First-principles data

Formula & Symmetry & Theory & ⟨q_Bader⟩(Nb) [e] & ⟨q_Bader⟩(Ge) [e] \\
\hline
Nb3Ge & P4_2/n, #86 & r²SCAN & 0.49 & -1.47 \\